First-principles data

Calculations on S on O's site next to S on O's site in α-quartz SiO2 [P3221] (in its lowest form at each charge) with DFT-r2SCAN (remark: depends on the cell's size; not checked against measurements) yield a pressure coefficient of ε(+2/+1) − EV of 79 meV/GPa and a pressure coefficient of the energy separation from the (+2/+1) level up to the CBM of 14 meV/GPa.

Calculations on Al-site Co in rhombohedral perovskite lanthanum aluminium oxide (minimum-energy configuration at every charge state) with DFT-HSE06 (remark: rough, as the host's stress is far from linear; a doubtful electronic state; not checked against measurements) yield a pressure coefficient of ε(+1/0) − EV of 3 meV/GPa and a pressure coefficient of the energy separation from the (+1/0) level up to the CBM of -12 meV/GPa.

With DFT-r2SCAN, we obtain for an Al–N defect pair (Al_Ge–N_O) in alpha-quartz germanium(IV) oxide (minimum-energy configuration at every charge state) (remark: depends on the cell's size; its two charges lie on unlike sites or axes; not checked against measurements) a pressure coefficient of ε(+1/0) − EV of 58 meV/GPa and a pressure coefficient of the energy separation from the (+1/0) level up to the CBM of -16 meV/GPa.

Calculations on a vacancy–vacancy defect pair (V_Zn–V_Zn) in zinc-blende ZnSe (minimum-energy configuration at every charge state) with DFT-HSE06 (remark: the pair may not be bound; an unsure charge correction; not checked against measurements) yield a pressure coefficient of ε(-3/-4) − EV of 23 meV/GPa and a pressure coefficient of the energy separation from the (-3/-4) level up to the CBM of 49 meV/GPa.